* SnCaF6 (P312), at 16 GPa: r²SCAN cell volume per atom 12.0 Å3/atom
* Cd3Zn2STe4 (R3m): r²SCAN direction-averaged hole mass m_h (harmonic mean) 0.278 m_e
* Mg3NSb (Pm-3m), -1.6% biaxial strain in the (001) plane: SevenNet-0 (machine-learned potential) strain energy 3.267 meV per atom, mean in-plane stress σ_∥ (positive = tensile) -1.982 GPa
* Ga4Al3P3Sb4 (R3m): r2SCAN+D3(BJ) heat of formation -0.29 eV per atom
* Sr2TaNO3 (Cmcm), -3.6% biaxial strain in the (010) plane, other dimensions held: r²SCAN (remark: doubtful: two programs disagree under PBEsol) strain energy 44.58 meV per atom
* Cs2ZnF4 (I4/mmm): PBEsol static dielectric constant 8.9
* MgSn2HgSe4 (P2/m): r²SCAN cell volume per atom 24.8 Å3/atom
* molybdenum monocarbide (MoC) (Cmcm), at 4 GPa: PBEsol+DMFT max. long-lived d moment (PM state) 0.051 Bohr magnetons, max. instantaneous d moment 1.720 Bohr magnetons, quasiparticle mass enhancement factor m*/m_b 1.076